{"formula": "clean Ru(0001) vs. SiOCH modelled as methylated a-SiO2 with 2.8 Si-CH3/nm² and 1.4 OH/nm²", "case": "initial uptake of bis(ethylcyclopentadienyl)ruthenium after the inhibitor aniline (100 Pa; a layer with a one-molecule gap in each cell wherever it stays), precursor partial pressure 10 Pa", "xc": "transition-state theory on r2SCAN+rVV10 (no better than guessing on published processes)", "remark": "this method missed its lab check on sticking probabilities; first steps on ideal surfaces, not a film's selectivity; one patch of a glass that a learned potential made; the limits are for a further step that takes 1 s or no time; the slab may have a lower form; this approach missed its lab check on selectivity; uptake on Ru(0001) may be too high; uptake on SiOCH is rough", "lower limit of log10 of the uptake-rate ratio Ru(0001)/SiOCH at 150 °C": 18.8, "upper limit of the common logarithm of the uptake rate on Ru(0001) divided by that on SiOCH, 150 °C": 22.8}